Ge5Si [P3m1] by PET-OMat-S (machine-learned potential) → V/N 23 Å³ per atom
tetragonal AgNiCuAl (110) surface [P4mm], 4.1 Å film by DFT-PBE (remark: doubtful) → density of states N(E) averaged over approximately EF ± 0.2 eV 0.446 states/eV per atom
AlBN₂, free-standing 2D crystal by rSCAN → computed band gap Eg 3.8 eV
In4TeSe2S [Pm], sheet, 2 layers by PBEsol+D3(BJ) (remark: doubtful) → ionization energy 5.7 eV
NaBiO2 [I41/amd] by mBJ → electron effective mass m* 0.34 m₀
tetragonal YHoN₂ [P4/mmm] by DFT-PBE → net spin moment 1.0 Bohr magnetons per atom
rhombohedral Zn₇S₄Se₂Te [R3m], In_Zn (site 5 of 7), 1 in 21 by DFT-r2SCAN → lattice parameter along the a axis 3.959 Å, c-axis lattice parameter 68.41 Å, doped-site bond distance d_avg, averaged over the 4 nearest neighbours 2.704 Å, change in average atomic volume 2.057 %
rhombohedral ScGaO₃ [R32] by revPBE → formation enthalpy -2.5 eV atom⁻¹
SnGeO4 [I41md] by DFT (LDA) (remark: doubtful: it includes the strain energy of another functional's geometry) → formation enthalpy -2.0 eV atom⁻¹
trigonal MgHgZnTe₃ (112̄0) surface [P3m1], 4.5 Å film by PBE+D3 → ionization energy 5.4 eV
triclinic Co₃NiSi₈ [P1̄], Al_Si (next to 2 Co and 2 Ni), 1 in 24 by DFT-PBEsol → density of states N(E) averaged over approximately EF ± 0.4 eV 0.293 states/eV per atom
TaMo3S8 [Pmm2], neutral S-on-Mo antisite (site 2 of 3), 24-atom cell, from the pure elements by PBE+D3(BJ) → defect formation energy 5.6 eV
CuNiTe₂, thin film exposing the (101̄0) face, about 7 Å thick by PW91 → density of states N(E) averaged over approximately EF ± 0.2 eV 0.854 states/eV per atom
hexagonal IrCuAl₂ (101̄0) surface [P6₃mc], 3.6 Å film by PET-OMat-S (machine-learned potential) → specific surface energy 2.0 J/m^2
tetragonal Fe₂As [P4/nmm] by DFT-PBEsol → lattice parameter along the a axis 3.571 Å, c-axis lattice parameter 5.778 Å [experimental value: a = 3.634, c = 5.985 Å (Cu2Sb type)]
monoclinic ordered Sc₀.₈Al₀.₂N (100) surface [C2/m], 13.5 Å film by DFT-PBEsol → E_vac − EF 3.2 eV